At the DFT-PBE level, $\mathrm{Rh_{Fe}}$ in rhombohedral FeCo in #166 (1-in-16 replacement) (remark: doubtful) shows a net spin moment of the cell of 64.97 μB. At the revPBE+D3(BJ) level, $\mathrm{V_{Mg}}^{0}$ in tetragonal Zn$_2$MgO$_3$ in #119 (biaxially strained by -2.4% in the (001) plane, cell of 30 atoms) shows a net spin moment of the cell of 2 μB and a largest spin moment on one atom of 0.298 μB. At the DFT-PBE level, $\mathrm{P_{O}}$ (next to 2 Al and 1 Sn) in monoclinic SnAl$_2$Ga$_2$O$_8$ in #12 (dopant: P, 4.17%) (remark: doubtful) shows a net spin moment of the cell of 1 μB. According to DFT-PBE, $\mathrm{Sb_{Ge}}$ in trigonal zinc germanium nitride in #156 (1-in-9 replacement) (remark: doubtful) has a net spin moment of the cell of 0.102 μB and a largest spin moment on one atom of 0.011 μB. At the DFT-PBE level, $\mathrm{S_{N}}$ (site 4 of 6) in trigonal AlIn$_5$N$_6$ in #156 (1-in-24 replacement) (remark: doubtful) shows a net spin moment of the cell of 0.466 μB and a largest spin moment on one atom of 0.015 μB. According to PBE+D3, Te substituting for Br (next to 3 Pb) in Pb2SnBr2I4 in P3m1 (1 in 8) has a net spin moment of the cell of 0.949 μB and a largest spin moment on one atom of 0.533 μB. According to DFT-r2SCAN, $\mathrm{V_{Ge}}^{0}$ in rutile germanium dioxide in #136 (24-atom host supercell) has a net spin moment of the cell of 4 μB and a largest spin moment on one atom of 0.498 μB. According to DFT-PBEsol, $\mathrm{C_{N}}$ in w-boron nitride (1-in-24 replacement) (remark: doubtful) has a net spin moment of the cell of 0.310 μB and a largest spin moment on one atom of 0.048 μB.